Calculated properties

At the LDA level, a neutral Ge-on-Sn antisite (Ge_Sn) in SnGeO₂ (P4/nmm, #129) (32-atom supercell, referenced to the pure elements) (remark: doubtful: it includes the strain energy of another functional's geometry) shows a defect formation energy of 0.5 eV. At the optB86b-vdW level, the AlBN₂ (11-20) surface (P3m1, #156) (thickness t = 8.6 Å) shows an ionization energy of 5.3 eV. According to rVV10, SnGeS3 (P21/c) has an energy of formation of -0.5 eV/atom. According to GGA-PBEsol, the CrB-type CaSi (001) surface (thickness t = 7.8 Å) (remark: doubtful: it includes the strain energy of another functional's geometry) has a surface energy of 1.0 J/m2. According to GGA-PBE, the Li₂RhGa (110) surface (F-43m, #216) (thickness t = 8.4 Å) (remark: doubtful: it includes the strain energy of another functional's geometry) has a surface energy of 1.1 J/m2. According to r²SCAN, PdPtGe (P1, #1) has a lattice constant a of 3.623 Å, a lattice constant b of 6.581 Å and a lattice constant c of 6.616 Å. According to GGA-PBEsol, a neutral F interstitial in CrGaO3 (R32) (40-atom cell) has a calculated widest gap near the Fermi level of 0.837 eV and a calculated gap between filled and empty levels of 0.837 eV. According to LDA, diamond cubic Sn has a calculated band gap of 0.0 eV. In experiments on it, the band gap is 0.0 eV (α, 0 K).